Computed values

According to r2SCAN on r2SCAN+rVV10 geometries, the reaction Nb-O + NH3 → Nb-NH2 + H-O of one molecule with one Nb-O bond in amorphous Nb2O5 network (at a typical Nb–O–Nb linkage of 148°, breaking bond 2 Å, target Nb bonded to 6 O, leaving O to 2 Nb) (remark: barely checked against measurements; a learned potential made the glass; other bonds change too; probably about 0.2 eV too low, to judge by coupled cluster on molecules; the search is unsure in glasses with a metal; the attacked bond doesn't fully break) has a saddle-point energy (isolated molecule + pristine glass taken as zero) of 1.72 eV.

According to RPBE ΔSCF on r2SCAN+rVV10 geometries, an I atom (bonded to Ti, and to 3 Mo of the surface; one of 2 alike) of intact adsorbed TiI4 on bare Mo(110) (coverage 0.89 per nm²) (remark: not checked against measurements; partly dissociated, with a bond stretched by over 18%; at best metastable, as a reacted form is lower) has a core-level I 3d5/2 binding-energy shift (relative to I bonded to Ti in gaseous titanium tetraiodide, after adding the adsorbate-free surface's work function) of -1.21 eV.

According to r2SCAN ΔSCF on r2SCAN+rVV10 geometries, a C atom (bonded to 2 C and N, and to Ta of the surface) of intact adsorbed aniline on bare Ta(110) (coverage 0.81 per nm²) (remark: not checked against measurements) has a core-level C 1s binding-energy shift (relative to C bonded to N and 2 C in gaseous aniline, after adding the adsorbate-free surface's work function) of -0.35 eV, an initial-state part of the C 1s shift (relative to C bonded to N and 2 C in gaseous aniline, after adding the adsorbate-free surface's work function) of 2.94 eV and a final-state (screening) part of the C 1s shift (relative to C bonded to N and 2 C in gaseous aniline, after adding the adsorbate-free surface's work function) of -3.29 eV.

At the DFT (r2SCAN) level, a Zn atom (with a share of the trapped electrons; neighbours O at 1.93, 2.03 and 2.15 Å; nearest metal In at 2.60 Å; 1.76 Å from the defect) at an O vacancy (charge 0; the missing O was bonded to 1 In and 2 Zn; nearest metals In at 1.2 Å, Zn at 1.8 Å, Zn at 1.8 Å, In at 3.4 Å and Zn at 3.5 Å) in amorphous In-Zn mixed oxide with a molar In-to-Zn ratio of 1:1 (remark: such values missed their lab check; a learned potential made the glass) shows a ⁶⁷Zn quadrupole coupling constant (C_Q) of -20.2 MHz and a η (EFG) of 0.82.

At the PBEsol on HSE06 geometries level, Si at the Hf position complexed with the H interstitial in HfO2 (Pca2_1, #29) (charge 0, spin 1/2, about C1 symmetry, nucleus: O with 1 Si at 1.66 Å and 2 Hf at 2.10 to 2.26 Å, 1.66 Å from the atom with the most spin) (remark: this charge is never the stable one; the electron may be partly the host's own) shows an isotropic ¹⁷O HFCC of -34.5 MHz, an anisotropic ¹⁷O hyperfine coupling constant b (A∥ = a + 2b) of -8.59 MHz and a spin density integrated over the atom's Voronoi cell of 0.053 electrons.

At the r2SCAN+rVV10 level, the reaction La-O + H2 → La-H + H-O of one molecule with one La-O bond in amorphous LaAlO3 network (at one representative 2.64 Å La–O bond, attacked La coordinated by 7 O, leaving O by 2 Al and 1 La at 92° and 113° to that bond) (remark: a learned potential made the glass) shows a calculated Γ-point band gap of the cell before the molecule is introduced of 3.95 eV and a calculated Γ-point electronic gap of the cell in the initial state (molecule in place, not yet reacted) of 3.97 eV.

At the ωB97X-D3(BJ) level, the gas-phase insertion Pt(MeCp)(CH3)3 + GeH2 → Pt(GeH2CH3)(MeCp)(CH3)2 shows an activation entropy at 298 K and 1 bar relative to the separated reactants on the singlet surface of -167.3 J/(mol K) and a ΔE_ZPE (singlet TS minus separated reactants) of 6.7 kJ/mol.

At the r2SCAN+rVV10//rev-vdW-DF2 level, the reaction WO2Cl2(g) + 3/8 (CH3)2NNH2(g) → W(s) + 3/4 CO2(g) + 3/8 N2(g) + 2 HCl(g) + 1/2 H2O(g) (remark: this method missed its lab check, putting depositions too far uphill) shows a ΔEel for the reaction of 1.64 eV, a Gibbs free energy change at 200 °C for gaseous reactants and products each at 1 bar of 0.04 eV, a Gibbs free energy change at 300 °C for gaseous reactants and products each at 1 bar of -0.25 eV and a Gibbs free energy change at 400 °C for gaseous reactants and products each at 1 bar of -0.54 eV.

According to HISS, an O vacancy near the interface of Hf0.5Zr0.5O2/SiO2 on the Si(001) substrate (interface 4 (bottom Si(001) face against a-SiO2), d = 2.2 Å into the SiO2, site bonded to 2 Si atoms) (remark: one site in one model; shallow levels aren't counted) has a stable defect charge state q from VBM to CBM of Si of 0.00 e.

According to ωB97M-V/SMD//B3LYP-D4, the first intermediate in Si–Ge bond rupture by aqueous OH⁻ attack on a Si(OH)3–Ge(GeH3)3 cluster representing SiGe (3 further explicit waters, etchant at 1 mol/L, associative path; at this point: adduct) has a WBI of the Si–Ge bond to the leaving group of 0.57, an intrinsic atomic orbital (IAO) charge on the Si center of 1.70 e and an IAO partial charge of the leaving germanium atom of -0.31 e.

At the PBEsol on HSE06 geometries level, Na at the Mg position complexed with a Mg vacancy defect in periclase (MgO) (charge -1, spin 1, about C2v symmetry, nucleus: Mg with 6 O at 2.04 to 2.15 Å, 2.15 Å from the atom with the most spin, mean of 4 alike) (remark: the isotropic part lacks core polarization) shows an isotropic hyperfine constant a(²⁵Mg) of 1.15 MHz and a b(²⁵Mg) = (A∥ − a)/2 of -0.06 MHz.

At the LAK on r2SCAN geometries level, an O atom (bonded to 2 In and 1 Zn; 3.34 Å from the defect) at two interstitial H from a split H2 (charge 0; as one H on metal and a hydroxyl; the metals nearest to either H are Zn at 1.7 Å, Zn at 1.7 Å, Zn at 2.3 Å, Zn at 2.4 Å and Zn at 2.6 Å) in amorphous In-Zn mixed oxide with a molar In-to-Zn ratio of 1:5 (remark: such values missed their lab check; a learned potential made the glass; the sign means little, as η is near 1) shows a ¹⁷O QCC (C_Q) of -3.48 MHz.

According to ωB97X-D3(BJ), the gas-phase proton-transfer reaction HfF4 + CH3SH → Hf(CH3S)F3 + HF has a newly formed Hf–S bond distance in product 1 of 2.40 Å, a MBO(Hf–S) for the new bond in the first product of 1.11, a partial atomic charge (Hirshfeld) on Hf in product 1 of 0.87 e, a d(H–F) of the new bond in the second product of 0.93 Å and a H–F Mayer bond order in the second product (new bond) of 0.97.

At the PBE0-D3(BJ) on r2SCAN+rVV10 geometries level, the reaction Zn-O + H2 → Zn-H + H-O of one molecule with one Zn-O bond in amorphous InGaZnO4 (at one 2.05 Å bond picked for a low transition state, with the attacked Zn bonded to 4 O, and the leaving O to 2 Ga and 2 Zn at angles of 99°, 113° and 126° to the bond) (remark: the same calculation in r2SCAN+rVV10 missed its lab check on reaction energies; a learned potential made the glass; other bonds change too; the search is unsure in glasses with a metal; reducing the cations instead may be far more favourable) shows a reaction energy relative to the gas-phase molecule and the pristine glass (negative = exothermic) of 0.63 eV.

According to PBEsol on HSE06 geometries, Co on Hf's site in HfZrO4 (Pc) (polar orthorhombic phase, Hf and Zr in alternate (001) planes, charge -2, spin 3/2, about C1 symmetry, nucleus: Hf with 7 O at 2.04 to 2.30 Å, 3.71 Å from the atom with the most spin) (remark: hardly checked against measurements for such a metal; the isotropic part lacks core polarization) has an isotropic component of the ¹⁷⁷Hf hyperfine tensor of 1.31 MHz and an axial part (A∥ − A_iso)/2 of the ¹⁷⁷Hf hyperfine tensor of 0.17 MHz.

At the ωB97X-D3(BJ) level, the prereaction complex for the ligand exchange Al(C2H5)Cl2(g) + Zn(C2H5)2(g) → Al(C2H5)2Cl(g) + Zn(C2H5)Cl(g) (singlet state) shows a distance between the Al and Cl atoms whose bond is broken in the reaction of 2.14 Å, a Mayer bond order (MBO) of the Al–Cl bond cleaved during the reaction of 1.03, a distance between the Zn and C atoms whose bond is broken in the reaction of 1.98 Å, a Mayer bond order (MBO) of the Zn–C bond cleaved during the reaction of 0.90, an Al–C separation for the bond created by the reaction of 3.08 Å and a Mayer bond order of the Al–C bond formed in the reaction of 0.03.

At the rev-vdW-DF2 level, the band of the Si-B stretch of BH2 bonded to two Si (one mode per cell) at the reacting site after the step BH3(g) → BH2* + H* (at neighbouring atoms of two dimers in one row (bare Si and bare Si)) on otherwise hydrogen-saturated 2×1 silicon (001) surface (2.4 nm² supercell) (remark: the product may have lower forms) shows a harm. freq. of 706 1/cm.

At the collision-limit rate theory on r2SCAN-D4//ωB97X-D3(BJ) level, the gas-phase insertion HfF4 + GeH2 → Hf(GeH2F)F3 (remark: the same calculation in ωB97M-V missed its lab check on rates; no saddle was found, and the real rate may be far lower; may be far slower at low pressure; the bond is only partly broken in the product) shows a common logarithm of an upper bound on the second-order rate coefficient in cm³ molecule⁻¹ s⁻¹ at 100 °C in the infinite-pressure limit of -9.5, a common logarithm of an upper bound on the second-order rate coefficient in cm³ molecule⁻¹ s⁻¹ at 200 °C in the infinite-pressure limit of -9.5, a common logarithm of an upper bound on the second-order rate coefficient in cm³ molecule⁻¹ s⁻¹ at 300 °C in the infinite-pressure limit of -9.4 and a common logarithm of an upper bound on the second-order rate coefficient in cm³ molecule⁻¹ s⁻¹ at 400 °C in the infinite-pressure limit of -9.4.

According to r2SCAN+rVV10, a surface Zn atom (bonded to 3 O, and to Cl of the adsorbate; 1.4 Å below the adsorbate-free surface's top heavy atom; one of 2 alike) beside reacted HCl (split into Cl (on Zn) and H (on O)) on hydroxylated (0001) surface of wurtzite ZnO with 5.6 bridging OH groups per nm² (adsorbate coverage of 0.92 per nm²) (remark: the slab has an unscreened polarization field; other products may be lower) has a smallest bonded Zn–O distance of 1.92 Å, a d_max(Zn–O) of 1.95 Å and a Zn–Cl bond length to the adsorbate of 2.50 Å.

According to HISS, Sb at the Y position in cubic O3Y2 (Y site, CN = 6 (O), d_avg = 2.28 Å, M = 1 μB (q = -3), 0 μB (q = -4)) (remark: it has rearranged away from the named sites; one charge is never the lowest (negative U); the same atoms are lower as another defect) has a ΔQ in the one-dimensional configuration coordinate diagram (-3/-4) of 3.10 amu^½ Å and a maximum atomic displacement between charge states -3 and -4 of 0.22 Å.

According to r2SCAN + transition-state theory with a kT/h prefactor, a near-interface oxygen vacancy at the Al2O3/In0.5Ga0.5As(001) interface with cation termination (2.0 Å into the amorphous Al2O3 from interface 1, the upper cation-terminated (001) face of In0.5Ga0.5As against Al2O3, total charge +2, reaction: H in the O vacancy + H on a nearby anion → the vacancy + H2) (remark: one path at one site in one model; not checked against measurements) has a lg(kf/s⁻¹), ZPE-corrected, at 125 °C of -4.4, a lg(kf/s⁻¹), ZPE-corrected, at 400 °C of 2.9, a common logarithm of the zero-point-corrected back-reaction rate in s⁻¹ at 125 °C of 0.4 and a common logarithm of the zero-point-corrected back-reaction rate in s⁻¹ at 400 °C of 5.7.

According to HSE06 ΔSCF on r2SCAN geometries, an O atom (neighbours Ga at 1.87 Å (which has 4 O), Ga at 1.88 Å (4 O), Ga at 2.03 Å (3 O); 2.61 Å from the defect) at an O vacancy holding one H (charge -1; as H on metal; the missing O was bonded to 2 Ga and 1 Zn; nearest metals Ga at 1.7 Å, Ga at 2.0 Å, Zn at 2.2 Å, Ga at 3.6 Å and Ga at 3.6 Å) in amorphous Ga-Zn mixed oxide with a molar Ga-to-Zn ratio of 1:1 (remark: not checked against measurements; a learned potential made the glass; metals trap two of the electrons; without the cell's charged background, about 0.2 eV higher per unit of positive charge) has an O 1s chemical shift in binding energy, referenced to the average of all O sites in the defect-free film of -0.14 eV.

At the r2SCAN on HSE06 geometries level, Sc at the Al position complexed with a N vacancy defect in wurtzite AlN (P6_3mc, #186) (charge -2, spin 1/2, about C1 symmetry, nucleus: Al with 3 N at 1.93 to 1.96 Å, 2.77 Å from the atom with the most spin) shows a quadrupole coupling constant CQ(²⁷Al) of -8.92 MHz and a spin density integrated over the atom's Voronoi cell of 0.057 electrons.

At the ωB97X-D3(BJ) level, the transition state of the gas-phase oxidative addition Ru(Me-amd)2(CO) + N2H4 → Ru(Me-amd)2(NH2)2(CO) (singlet path; Me-amd: N,N'-dimethylacetamidinate) (remark: spin-contaminated) shows a magnitude of ν_imag of 1614 1/cm, a net Hirshfeld charge on the first reactant moiety of 0.08 e and an absolute net spin density on the first-reactant fragment of 0.48.

According to ωB97M-V/SMD//B3LYP-D4, the aqueous cleavage of the Si-Si bond of SiF3-SiF3 (a cluster model of silicon) by HF (3 further explicit waters, etchant at 1 mol/L, associative path) (remark: this method missed its lab check; in ωB97M-V/SMD it lies below a neighboring minimum, so is no barrier from that side) has a Gibbs energy at 25 °C of the third activated complex (formation of the Si–O bond and transfer of hydrogen) taking the separated reactants as zero of 6.1 kJ/mol.

According to B2GP-PLYP-D3(BJ)//ωB97X-D3(BJ), the gas-phase ion-pair formation e⁻ + GeCl2(NMe2) → GeCl2⁻ + NMe2⁺ (rearranged) + e⁻ (remark: not checked against measurements) has a 0 K thermochemical threshold energy of 5.62 eV.

According to TASK, near-interfacial V_O defect containing 2 added H atoms, a-Al2O3 on a-SiO2 (5.2 Å from interface 1 on the amorphous Al2O3 side) (remark: one site in one model; the passivant doesn't stay bonded at the defect; includes a wider rearrangement of the stack; an unsure charge correction; the same calculation in HSE06 missed its lab check) has a trap energy ET − EV for the +4/+2 transition, with respect to the a-Al2O3 valence band of 1.68 eV.

According to LAK ΔSCF on r2SCAN geometries, an In atom (with a share of the trapped electrons; neighbours O at 2.11, 2.12 and 2.14 Å; H at 2.25 Å; nearest metal In at 2.87 Å; 1.47 Å from the defect) at an O vacancy with one H 2.3 Å away (charge -1; as H on metal; the missing O was bonded to 3 In; the metals nearest to the vacant site are In at 1.5 Å, In at 1.9 Å, In at 2.3 Å, In at 3.1 Å and In at 3.5 Å) in amorphous In-Ga-Zn oxide (In:Ga:Zn = 10:1:1) (remark: not checked against measurements; a learned potential made the glass; it may ionize in a larger cell; metals trap two of the electrons, and in HSE06 such forms are almost never as stable as charge +1; without the cell's charged background, about 0.2 eV higher per unit of positive charge) has an In 3d chemical shift in binding energy, referenced to the average of all In sites in the defect-free film of -0.28 eV.

According to G0W0@ωB97X-D3(BJ)//ωB97X-D3(BJ), gaseous SiCl3(Me-amd) (name: trichloro(N,N'-dimethylacetamidinato)silane) (remark: not checked against measurements) has a binding energy of occupied level 20 counted down from the HOMO, degenerate levels counted once of 22.1 eV, a binding energy of occupied level 21 counted down from the HOMO, degenerate levels counted once of 23.9 eV, a binding energy of occupied level 22 counted down from the HOMO, degenerate levels counted once of 24.1 eV, a binding energy of occupied level 23 counted down from the HOMO, degenerate levels counted once of 24.4 eV, a binding energy of occupied level 24 counted down from the HOMO, degenerate levels counted once of 24.8 eV and a binding energy of occupied level 25 counted down from the HOMO, degenerate levels counted once of 25.3 eV.

According to hybrid DFT (HSE06), Si at the Ga position complexed with a P vacancy defect in zinc-blende GaP (F-43m, #216) (charge -1, spin 1/2, about C1 symmetry, nucleus: Si with 3 P at 2.32 to 2.36 Å, part of the defect, 3.49 Å from the atom with the most spin) (remark: a lower, rearranged state exists; the isotropic part lacks core polarization) has an isotropic ²⁹Si hyperfine parameter A_iso of -101 MHz and an anisotropic HF interaction constant b for ²⁹Si (defined by A∥ = a + 2b) of -4.47 MHz.

According to hybrid DFT (HSE06), Ti at the Ca position complexed with a Ca vacancy defect in cubic CaF2 (lowest-energy structure on the migration pathway) (remark: a rival form or path lies close; not checked against measurements) has a relaxation volume ΔV_rel of the 0 charge state of 8.2 Å^3.

According to ωB97M-V//ωB97X-D3(BJ), gaseous Co(C2Me2)(CO)2(NO) (name: (2-butyne)dicarbonyl(nitrosyl)cobalt) (remark: spin-contaminated) has a contribution of nitrogen 2p atomic orbitals to the molecular orbital holding the excess electron in the relaxed anion of 55 %, a contribution of oxygen 2p atomic orbitals to the molecular orbital holding the excess electron in the relaxed anion of 30 %, a contribution of cobalt 3d atomic orbitals to the molecular orbital holding the excess electron in the relaxed anion of 10 % and an rms radius of the anion orbital holding the extra electron after geometry relaxation of 1.4 Å.